Computed values

wurtzite GaN (space group P63mc), Li on Ga's site next to S on N's site, charge +1, spin 1, about Cs symmetry, nucleus: S with 3 Ga at 2.26 to 2.29 Å and 1 Li at 2.29 Å, part of the defect, 3.13 Å from the atom with the most spin / DD-PBE0 on HSE06 geometries (remark: the isotropic part lacks core polarization) / isotropic component of the sulfur-33 hyperfine interaction 15.4 MHz / ³³S anisotropic hf interaction constant b (A$_{parallel}$ = a$_{iso}$ + 2b) 3.19 MHz